Simulation summary

r2SCAN+rVV10 run on TaSiCl8 in No. 2 finished: magnetic moment = 0.00 μB/atom
r2SCAN meta-GGA run on MnFeAlO4 in Imma finished: V/N = 10.3 Å^3/atom